{"formula": "gallium antimonide (GaSb)", "sg": "F-43m", "case": "magnesium on the gallium sublattice at the Ga-core 90° Shockley partial dislocation, Burgers vector 1/6⟨112⟩, line along ⟨110⟩, glide plane (111), core structure: glide set, with the double-period reconstruction, one defect per 17.3 Å of line", "xc": "HSE06 on r²SCAN geometries", "remark": "the same calculation in r2SCAN missed its lab check in Si; includes the potential of a charged line, which depends on the cell; an electronic state is unsure", "dislocation binding energy for a Fermi level 0.1 eV above the valence band maximum, positive if attractive [eV]": 0.60, "dislocation binding energy for a Fermi level 0.68 eV above the valence band maximum, positive if attractive [eV]": 0.20}
{"formula": "aluminum antimonide (AlSb)", "sg": "F-43m", "case": "Ge_Al at the Sb core of the 30° Shockley partial dislocation, Burgers vector 1/6⟨112⟩, line along ⟨110⟩, glide plane (111), core structure: glide set, with its core atoms paired along the line, one defect per 17.5 Å of line", "xc": "r2SCAN meta-GGA", "remark": "this method missed its lab check in Si; the core shifts or is rebuilt, so it depends on the defects' spacing; includes the potential of a charged line, which depends on the cell", "E_b to the dislocation (E_b > 0 attractive), E_F at midgap, q_core = -1, q_bulk = +1 [eV]": 0.41, "E_b to the dislocation (q = +1, E_b > 0 attractive) [eV]": 0.02, "E_b to the dislocation (q = -1, E_b > 0 attractive) [eV]": 1.13}
{"formula": "silicon (Si)", "sg": "Fd-3m", "case": "substitutional Ir on the Si site at the Lomer dislocation core, Burgers vector 1/2⟨110⟩, line along ⟨110⟩, glide plane (001), core structure: 5/7 ring, one defect per 15.4 Å of line", "xc": "HSE06 on r²SCAN geometries", "remark": "the same calculation in r2SCAN missed its lab check; may be much too strong, as the cell's other dislocations add to the shear; the crystal between the cell's cores is strongly sheared", "dislocation binding energy for a Fermi level 0.23 eV above the valence band maximum, positive if attractive [eV]": 0.35, "dislocation binding energy for a Fermi level 0.93 eV above the valence band maximum, positive if attractive [eV]": 1.20}
{"formula": "aluminum arsenide (AlAs)", "sg": "F-43m", "case": "indium on the aluminum sublattice at the Al-core 30° Shockley partial dislocation, Burgers vector 1/6⟨112⟩, line along ⟨110⟩, glide plane (111), core structure: glide set, with its core atoms paired along the line, one defect per 16.1 Å of line", "xc": "r2SCAN meta-GGA", "remark": "this method missed its lab check in Si", "E_b to the dislocation (q = 0, E_b > 0 attractive) [eV]": 0.21}
{"formula": "silicon carbide (SiC)", "sg": "P6_3mc", "case": "nitrogen on the silicon sublattice at a threading edge dislocation with b = 1/3⟨11-20⟩, 4H, Burgers vector b = 1/3⟨11-20⟩, dislocation line ∥ [0001], (1-100) glide plane, most stable core found, one defect every 10.1 Å along the dislocation", "xc": "dielectric-dependent r²SCAN hybrid on r²SCAN geometries", "remark": "the same calculation in r2SCAN missed its lab check in Si; may not be converged with the cell's size; a better reconstructed core would probably bind less", "E_b to the dislocation (q = +1, E_b > 0 attractive) [eV]": 5.72}
{"formula": "gallium(III) nitride (GaN)", "sg": "P6_3mc", "case": "F_N at a perfect a-type screw dislocation in the basal plane, Burgers vector 1/3⟨11-20⟩, line along ⟨11-20⟩, core structure: shuffle set, in the middle of a six-membered ring, one defect per 12.7 Å of line", "xc": "HSE06 on r²SCAN geometries", "remark": "the same calculation in r2SCAN missed its lab check in Si", "dislocation binding energy for a Fermi level 0.16 eV above the valence band maximum, positive if attractive [eV]": 1.43, "dislocation binding energy for a Fermi level 2.98 eV above the valence band maximum, positive if attractive [eV]": 2.66}
{"formula": "AlN", "sg": "P63mc", "case": "Ge on Al's site at the threading screw (c-type) dislocation, Burgers vector [0001], line along [0001], lowest core structure found, one defect per 10.0 Å of line", "xc": "r2SCAN meta-GGA", "remark": "this method missed its lab check in Si", "E_b to the dislocation (q = +1, E_b > 0 attractive) [eV]": 0.39, "E_b to the dislocation (q = 0, E_b > 0 attractive) [eV]": 2.63, "E_b to the dislocation (q = -1, E_b > 0 attractive) [eV]": 4.16}
{"formula": "GaAs", "sg": "F-43m", "case": "Bi on As's site at the As core of the Frank partial of vacancy type, Burgers vector 1/3⟨111⟩, line along ⟨110⟩, fault plane (111), lowest core structure found, one defect per 16.0 Å of line", "xc": "HSE06 on r²SCAN geometries", "remark": "the same calculation in r2SCAN missed its lab check in Si; the clean core has a lower form, which was corrected for", "dislocation binding energy for a Fermi level 0.26 eV above the valence band maximum, positive if attractive [eV]": 1.48, "dislocation binding energy for a Fermi level 1.22 eV above the valence band maximum, positive if attractive [eV]": 0.80}
{"formula": "zinc(II) sulfide (ZnS)", "sg": "F-43m", "case": "N_S at the Zn core of the 30° Shockley partial dislocation, Burgers vector 1/6⟨112⟩, line along ⟨110⟩, glide plane (111), core structure: glide set, unreconstructed, one defect per 15.2 Å of line", "xc": "dielectric-dependent r²SCAN hybrid on r²SCAN geometries", "remark": "the same calculation in r2SCAN missed its lab check in Si; includes the potential of a charged line, which depends on the cell", "E_b to the dislocation (q = -1, E_b > 0 attractive) [eV]": 0.90}
{"formula": "aluminium phosphide (AlP)", "sg": "F-43m", "case": "Zn_Al at the P core of the 30° Shockley partial dislocation, Burgers vector 1/6⟨112⟩, line along ⟨110⟩, glide plane (111), core structure: glide set, with its core atoms paired along the line, one defect per 15.5 Å of line", "xc": "r2SCAN meta-GGA", "remark": "this method missed its lab check in Si; includes the potential of a charged line, which depends on the cell", "dislocation binding energy for a Fermi level 1.04 eV above the valence band maximum, positive if attractive [eV]": 0.42, "dislocation binding energy for a Fermi level 1.38 eV above the valence band maximum, positive if attractive [eV]": 0.42}
{"formula": "germanium (Ge)", "sg": "Fd-3m", "case": "Lomer edge dislocation with an Ge interstitial, Burgers vector 1/2⟨110⟩, line along ⟨110⟩, glide plane (001), core structure: 5/7 ring, one defect per 16.1 Å of line", "xc": "r2SCAN meta-GGA", "remark": "this method missed its lab check in Si; the clean dislocation would itself be charged; the crystal between the cell's cores is strongly sheared", "binding energy of the defect to the dislocation, positive for attraction, Fermi level 12% of the way from VBM to CBM, charge state 0 at the core vs +2 in the bulk [eV]": 1.98}
{"formula": "indium(III) phosphide (InP)", "sg": "F-43m", "case": "In vacancy at the In core of the 60° perfect dislocation, Burgers vector 1/2⟨110⟩, line along ⟨110⟩, glide plane (111), core structure: glide set, with a 5/7 ring and a single period, one defect per 16.7 Å of line", "xc": "r2SCAN meta-GGA", "remark": "this method missed its lab check in Si; includes the potential of a charged line, which depends on the cell; a neighbour fills the vacancy at the core or in the bulk", "dislocation binding energy for a Fermi level 0.22 eV above the valence band maximum, positive if attractive [eV]": 1.77, "dislocation binding energy for a Fermi level 0.89 eV above the valence band maximum, positive if attractive [eV]": 2.50}